Q: What does LC-ωPBE give for a carbon dangling bond (C on a top-layer Si site, with three C neighbors) near the interface between SiO2 and the polar faces of 4H-SiC (model 4) (0.9 Å into the 4H-SiC from interface 1, the Si face, (0001), of 4H-SiC against SiO2, total charge 0, reaction: among the atoms of C• + NH3, a step that breaks Si-N and forms C-N) (remark: one path at one site in one model; a more direct path may be much lower; not checked against measurements)?
A: The forward reaction barrier is 1.19 eV.